DFT results

Task: estimate the HSE06 on r2SCAN+rVV10 geometries result for wurtzite AlN with 33.3% Cr on the cation sublattice (zero external stress, single Al$_{32}$Cr$_{16}$N$_{48}$ SQS cell, lowest-lying free (unconstrained) switching path found, 48-f.u. cell) (remark: a structure has almost no gap, so the k-mesh may be too coarse; the saddle is unconfirmed; a structure wasn't relaxed in its final electronic state; an electronic state is unsure).
Answer: calculated VBM–CBM gap (at the transition state) 0.70 eV

Q: What does HSE06 on r2SCAN+rVV10 geometries give for the tetragonal polymorph of ZrO$_{2}$ (P42/nmc) with 12.5% of its cation sites taken by Y and 12.5% by Ta (no applied stress, one SQS realization with cell contents Zr$_{24}$Y$_{4}$Ta$_{4}$O$_{64}$) (remark: not checked against measurements)?
A: The calculated VBM–CBM gap (counting any defect levels) is 5.40 eV.

Task: estimate the r2SCAN result for Sc-doped layered hexagonal GaN (16.7% of cation sites, layers held flat) (no applied stress, one SQS realization with cell contents Ga$_{40}$Sc$_{8}$N$_{48}$) (remark: the same calculation in HSE06 missed its lab check).
Answer: calculated VBM–CBM gap (counting any defect levels) 1.95 eV

Q: What does HSE06 on r2SCAN+rVV10 geometries give for tetragonal (P42/nmc) ZrO2 with Ge on 6.25% of the cation sites (clamped to the polar phase's (001) plane at 0% biaxial strain, in its own lowest orientation, one quasi-random Zr30Ge2O64 cell) (remark: not checked against measurements)?
A: The calculated VBM–CBM gap (counting any defect levels) is 5.91 eV.

Task: estimate the r2SCAN result for B-doped orthorhombic Pbcn HfO$_{2}$ with 12.5% of cation sites doped and charge-compensating O vacancies on 3.12% of O sites (no applied stress, one SQS realization with cell contents Hf$_{28}$B$_{4}$O$_{62}$) (remark: not checked against measurements).
Answer: calculated VBM–CBM gap (counting any defect levels) 4.85 eV

Task: estimate the HSE06 result for w-Zn$_{0.67}$Mg$_{0.33}$O with 12.5% La and 6.25% compensating vacancies on the cation sublattice (no applied stress, one SQS realization with cell contents Zn$_{23}$Mg$_{16}$La$_{6}$O$_{48}$) (remark: this method missed its lab check).
Answer: calculated VBM–CBM gap (counting any defect levels) 3.20 eV

Task: estimate the HSE06 on r2SCAN+rVV10 geometries result for polar orthorhombic HfO$_{2}$ (space group Pca2₁) ((001)-oriented film, +1% biaxial strain) (remark: not checked against measurements).
Answer: calculated VBM–CBM gap 6.14 eV

Q: What does r2SCAN+rVV10 give for Bi-doped antipolar orthorhombic Pbca ZrO$_{2}$ with 12.5% Bi on the cation sites and 3.12% charge-compensating O vacancies on the O sites (no applied stress, one SQS realization with cell contents Zr$_{28}$Bi$_{4}$O$_{62}$) (remark: not checked against measurements)?
A: The calculated VBM–CBM gap (counting any defect levels) is 2.88 eV.

Q: What does HSE06 on r2SCAN+rVV10 geometries give for Gd-doped polar orthorhombic HfO$_{2}$ (Pca2₁) with Gd on 12.5% of cation sites and charge-compensating vacancies on 3.12% of O sites (zero stress, single Hf$_{28}$Gd$_{4}$O$_{62}$ SQS, homogeneous polarization switching via Pbcm, O ions crossing the cation planes) (remark: 4f levels left out)?
A: The calculated VBM–CBM gap (at the transition state) is 4.84 eV.

Q: What does PBEsol give for P21/c ZrO$_{2}$ with 6.25% of the cations replaced by Ni, charge-balanced by O vacancies at 3.12% site concentration (no applied stress, one SQS realization with cell contents Zr$_{30}$Ni$_{2}$O$_{62}$) (remark: not checked against measurements)?
A: The calculated VBM–CBM gap (counting any defect levels) is 0.67 eV.

Q: What does HSE06 on r2SCAN+rVV10 geometries give for Al-doped polar orthorhombic HfO$_{2}$ (Pca2₁) with Al on 6.25% of cation sites and charge-compensating vacancies on 1.56% of O sites (-2% biaxial strain relative to the polar phase's (111) plane, lowest-energy orientation for this phase, one Hf$_{30}$Al$_{2}$O$_{63}$ SQS cell) (remark: not checked against measurements; the best-oriented polar phase is strongly distorted)?
A: The calculated VBM–CBM gap (counting any defect levels) is 5.62 eV.

Task: estimate the HSE06 on r2SCAN+rVV10 geometries result for polar orthorhombic (Pca21) ZrO$_{2}$ with La on 6.25% of the cation sites and compensating vacancies on 1.56% of the O sites, with the dopants filling adjacent cation planes in turn, normal to the polar phase's b axis (no external stress, supercell composition Zr$_{30}$La$_{2}$O$_{63}$) (remark: not checked against measurements).
Answer: calculated VBM–CBM gap (counting any defect levels) 4.94 eV

Task: estimate the r2SCAN+rVV10 result for P21/c ZrO$_{2}$ with 3.12% of the cations replaced by Zn, charge-balanced by O vacancies at 1.56% site concentration (+2% biaxial strain relative to the polar phase's (111) plane, lowest-energy orientation for this phase, one Zr$_{31}$ZnO$_{63}$ SQS cell) (remark: not checked against measurements).
Answer: calculated VBM–CBM gap (counting any defect levels) 3.94 eV

Q: What does r2SCAN give for B1-phase AlN with Si occupying 6.25% of the cation sites and 2.08% of the cation sites vacant for charge compensation (no applied stress, one SQS realization with cell contents Al$_{44}$Si$_{3}$N$_{48}$) (remark: the same calculation in HSE06 missed its lab check)?
A: The calculated VBM–CBM gap (counting any defect levels) is 4.84 eV.

Task: estimate the HSE06 on r2SCAN+rVV10 geometries result for zinc blende Ga0.75Sc0.25N with In on 12.5% of the cation sites (stress-free, one quasi-random Ga30Sc12In6N48 cell) (remark: this method missed its lab check).
Answer: calculated VBM–CBM gap (counting any defect levels) 3.15 eV

Task: estimate the HSE06 on r2SCAN+rVV10 geometries result for polar orthorhombic (Pca21) Hf0.5Zr0.5O2 with Ce on 6.25% of the cation sites ((001) film at +3% biaxial strain, one quasi-random Hf15Zr15Ce2O64 cell) (remark: not checked against measurements).
Answer: calculated VBM–CBM gap (counting any defect levels) 3.80 eV

Task: estimate the r2SCAN+rVV10 result for rutile TiO$_{2}$ with 2 Al_Ti and 1 V_O per 16-f.u. cell (lowest arrangement found, (110) film strained 50% of the way to the lattice of RuO2, space group Cm) (remark: not checked against measurements; the rutile cell can't hold a distortion that may lower it; for one orientation of the dopants).
Answer: calculated VBM–CBM gap 2.39 eV

Q: What does PBEsol give for ZnO with dual cation substitution by Na (4.17%) and Sc (4.17%) in the layered-hexagonal (h-BN-type) phase, layers held planar (no applied stress, one SQS realization with cell contents Zn$_{44}$Na$_{2}$Sc$_{2}$O$_{48}$) (remark: the same calculation in HSE06 missed its lab check)?
A: The calculated VBM–CBM gap (counting any defect levels) is 0.98 eV.

Q: What does HSE06 on r2SCAN+rVV10 geometries give for Pca2_1 ZrO$_{2}$:(Gd,Si) with 12.5% Gd and 6.25% Si on the cation sublattice and 3.12% charge-compensating V_O on the O sublattice (no applied stress, one SQS realization with cell contents Zr$_{26}$Gd$_{4}$Si$_{2}$O$_{62}$) (remark: not checked against measurements; the polar phase is strongly distorted; 4f levels left out)?
A: The calculated VBM–CBM gap (counting any defect levels) is 5.37 eV.

Task: estimate the PBEsol result for P21/c ZrO$_{2}$ with 6.25% of the cations replaced by Ba, charge-balanced by O vacancies at 3.12% site concentration (+2% biaxial strain relative to the polar phase's (001) plane, lowest-energy orientation for this phase, one Zr$_{30}$Ba$_{2}$O$_{62}$ SQS cell) (remark: not checked against measurements).
Answer: calculated VBM–CBM gap (counting any defect levels) 3.63 eV

Q: What does r2SCAN+rVV10 give for the 180° domain wall on the (31$\bar{4}$0) plane in wurtzite BN (IDB*-type boundary kinked every 3½ cells, advancing by displacement of its kinks) (remark: not checked against measurements; small changes of the gap are unreliable)?
A: The calculated VBM–CBM gap (of a single domain, on the supercell's k-mesh) is 5.78 eV, the calculated VBM–CBM gap (with the walls, on the supercell's k-mesh) is 5.73 eV, the VBM energy measured from the VBM of a single domain is -0.01 eV and the CBM relative to the single-domain CBM is -0.06 eV.

Task: estimate the LDA result for a parallel heterobilayer of PtSe$_{2}$ on ZrS$_{2}$ with AbC BcA stacking (stacking written from the bottom layer up, anion sites capitalized, lattice mismatch fully accommodated by strain) (remark: not checked against measurements).
Answer: calculated VBM–CBM gap 0.40 eV

Task: estimate the HSE06 on r2SCAN+rVV10 geometries result for Bi-doped polar orthorhombic ZrO$_{2}$ (Pca2₁) with Bi on 18.8% of cation sites and charge-compensating vacancies on 4.69% of O sites (no applied stress, one SQS realization with cell contents Zr$_{26}$Bi$_{6}$O$_{61}$) (remark: not checked against measurements; a more distorted form of the stress-free polar phase is lower).
Answer: calculated VBM–CBM gap (counting any defect levels) 3.58 eV

Q: What does DD-PBE0 on r2SCAN+rVV10 geometries give for a perovskite SrTiO$_{3}$/CaTiO$_{3}$ (111) superlattice (alternating blocks of 1 and 3 cation layers, unstressed cell, SG P21) (remark: not checked against measurements)?
A: The calculated VBM–CBM gap is 3.81 eV.

Q: What does r2SCAN+rVV10 give for Sc-doped layered hexagonal AlN (50% of cation sites, layers held flat) (epitaxially strained to the (0001) plane of the wurtzite phase at +1% biaxial strain, single Al$_{24}$Sc$_{24}$N$_{48}$ SQS) (remark: the same calculation in HSE06 missed its lab check)?
A: The calculated VBM–CBM gap (counting any defect levels) is 1.31 eV.

Task: estimate the r2SCAN+rVV10 result for Gd-doped polar orthorhombic Hf$_{0.25}$Zr$_{0.75}$O$_{2}$ (Pca2₁) with Gd on 12.5% of cation sites and charge-compensating vacancies on 3.12% of O sites (no applied stress, one SQS realization with cell contents Zr$_{21}$Hf$_{7}$Gd$_{4}$O$_{62}$) (remark: not checked against measurements; the polar phase is strongly distorted; a more distorted form of the stress-free polar phase is lower; 4f levels left out).
Answer: calculated VBM–CBM gap (counting any defect levels) 4.10 eV

Q: What does HSE06 on r2SCAN+rVV10 geometries give for w-AlN with 12.5% Ge and 4.17% compensating vacancies on the cation sublattice (no applied stress, one SQS realization with cell contents Al$_{40}$Ge$_{6}$N$_{48}$) (remark: this method missed its lab check)?
A: The calculated VBM–CBM gap (counting any defect levels) is 3.64 eV.

Task: estimate the HSE06 on r2SCAN+rVV10 geometries result for wurtzite AlN with 16.7% Er on the cation sublattice (no applied stress, one SQS realization with cell contents Al$_{40}$Er$_{8}$N$_{48}$) (remark: this method missed its lab check; 4f levels left out).
Answer: calculated VBM–CBM gap (counting any defect levels) 4.74 eV

Task: estimate the HSE06 result for tetragonal (P42/nmc) HfO2 with Al on 3.12% of the cation sites and F on 1.56% of the anion sites (stress-free, one quasi-random Hf31AlO63F cell) (remark: not checked against measurements; the tetragonal cell is distorted, and is tetragonal only on average).
Answer: calculated VBM–CBM gap (counting any defect levels) 6.25 eV

Q: What does HSE06 give for wurtzite AlN with Lu on 4.17% of the cation sites (stress-free, one quasi-random Al46Lu2N48 cell) (remark: this method missed its lab check)?
A: The calculated VBM–CBM gap (counting any defect levels) is 5.45 eV.

Task: estimate the LDA result for rutile-type TiO$_{2}$ ((001) film, -1% epitaxial strain, P42/mnm structure) (remark: not checked against measurements).
Answer: calculated VBM–CBM gap 1.84 eV

Task: estimate the optB86b-vdW result for a stack of α-In2Se3-type In2S3 (fourfold side down), α-In2Se3-type In2S3 (fourfold side down) and α-In2Se3-type In2S3 (fourfold side up) (bottom to top) in AbBcA BaAcB AcBbA stacking (sites lettered from the bottom, anions in capitals) (remark: not checked against measurements; rough, as the gap is nearly or fully closed; a negative gap means that bands overlap).
Answer: calculated VBM–CBM gap -0.06 eV